monoclinic Li7Ag5Se6 (lithium silver selenide) in C2 | r²SCAN | ΔEf: -0.87 eV atom⁻¹
cubic Mg2SiS4 in Fd-3m | r²SCAN | volumetric mass density: 2.59 g cm⁻³ | cohesion energy: 4.03 eV atom⁻¹